{"formula": "orthorhombic rubidium silver uranium telluride (RbAgUTe3)", "sg": "Cmcm, #63", "xc": "r2SCAN+rVV10", "band centre from the valence band top (filled shells, U 5f) [eV]": -0.51, "electrons per atom (filled shells, Te 5s)": 1.7, "band centre from the valence band top (filled shells, Te 5s) [eV]": -10.47, "electrons per atom (filled shells, Te 5p)": 4.6, "band centre from the valence band top (filled shells, Te 5p) [eV]": -1.93}
{"formula": "orthorhombic barium nickel neptunium sulfide (BaNiNpS3)", "sg": "Cmcm, #63", "xc": "r2SCAN", "band centre from the valence band top (filled shells, Np 5f) [eV]": -1.11, "electrons per atom (filled shells, S 3p)": 4.8, "band centre from the valence band top (filled shells, S 3p) [eV]": -3.92}
{"formula": "cubic francium silver bismuth iodide (Fr2AgBiI6)", "sg": "Fm-3m, #225", "xc": "r2SCAN+rVV10", "band centre from the valence band top (filled shells, I 5p) [eV]": -1.81}
{"formula": "tetragonal bismuth aluminum telluride (BiAl2Te4)", "sg": "I4/m, #87", "xc": "r2SCAN+rVV10", "band centre from the valence band top (filled shells, Te 5s) [eV]": -10.55, "electrons per atom (filled shells, Te 5p)": 4.4, "band centre from the valence band top (filled shells, Te 5p) [eV]": -2.11}
{"formula": "SrYAuTe3", "sg": "P21/m", "xc": "r2SCAN+rVV10", "band centre from the valence band top (filled shells, Te 5p) [eV]": -2.60}
{"formula": "trigonal cesium calcium bismuth iodide (CsCaBiI6)", "sg": "P312, #149", "xc": "r2SCAN+rVV10", "band centre from the valence band top (filled shells, I 5p) [eV]": -0.97}
{"formula": "monoclinic BaLaSb2Te6", "sg": "P21/c, #14", "xc": "r2SCAN+rVV10", "band centre from the valence band top (filled shells, Sb 5s) [eV]": -9.16, "electrons per atom (filled shells, Sb 5p)": 2.7, "electrons per atom (filled shells, Te 5s)": 1.8, "band centre from the valence band top (filled shells, Te 5s) [eV]": -11.16, "electrons per atom (filled shells, Te 5p)": 4.5, "band centre from the valence band top (filled shells, Te 5p) [eV]": -2.67}
{"formula": "monoclinic potassium lanthanum tin selenide (KLaSnSe4)", "sg": "P21, #4", "xc": "r2SCAN+rVV10", "band centre from the valence band top (filled shells, Sn 5s) [eV]": -7.84, "electrons per atom (filled shells, Sn 5p)": 2.1, "electrons per atom (filled shells, Se 4p)": 4.7, "band centre from the valence band top (filled shells, Se 4p) [eV]": -1.65}
{"formula": "tetragonal zinc indium telluride (ZnIn2Te4)", "sg": "P-42m, #111", "xc": "r2SCAN+rVV10", "band centre from the valence band top (filled shells, Te 5s) [eV]": -10.75, "electrons per atom (filled shells, Te 5p)": 4.5, "band centre from the valence band top (filled shells, Te 5p) [eV]": -2.15}
{"formula": "Ba2LaGaSe5", "sg": "Cmc21", "xc": "r2SCAN+rVV10", "band centre from the valence band top (filled shells, Ga 4s) [eV]": -6.70, "electrons per atom (filled shells, Ga 4p)": 1.8, "electrons per atom (filled shells, Se 4p)": 4.9, "band centre from the valence band top (filled shells, Se 4p) [eV]": -1.45}
{"formula": "HgSb2Se4", "sg": "C2/m", "xc": "r2SCAN+rVV10", "band centre from the valence band top (filled shells, Se 4p) [eV]": -2.48}
{"formula": "BaIn4Te7", "sg": "Pmn21", "xc": "r2SCAN+rVV10", "band centre from the valence band top (filled shells, Te 5s) [eV]": -10.58, "electrons per atom (filled shells, Te 5p)": 4.5, "band centre from the valence band top (filled shells, Te 5p) [eV]": -2.00}
{"formula": "Rb2Sn2SeS2", "sg": "C2/m", "xc": "r2SCAN+rVV10", "band centre from the valence band top (filled shells, Se 4p) [eV]": -2.40, "electrons per atom (filled shells, S 3p)": 4.9, "band centre from the valence band top (filled shells, S 3p) [eV]": -2.99}
{"formula": "monoclinic cesium barium tantalum phosphide (Cs5BaTaP4)", "sg": "Cc, #9", "xc": "r2SCAN+rVV10", "band centre from the valence band top (filled shells, P 3p) [eV]": -1.26}
{"formula": "trigonal sodium silver tin bromide (NaAgSnBr6)", "sg": "P312, #149", "xc": "r2SCAN+rVV10", "band centre from the valence band top (filled shells, Br 4p) [eV]": -2.36}
{"formula": "trigonal thallium palladium platinum sulfide (Tl2PdPt3S6)", "sg": "P-3m1, #164", "xc": "r2SCAN", "band centre from the valence band top (filled shells, Pt 5d) [eV]": -3.19, "electrons per atom (filled shells, S 3p)": 4.4, "band centre from the valence band top (filled shells, S 3p) [eV]": -3.66}